First-principles data

Formula & Space group & Theory & DOS within ~0.4 eV of E_F [states/eV per atom] \\
\hline
Ti₈C₄N & R3̄m, #166 & HSE06 & 0.308 \\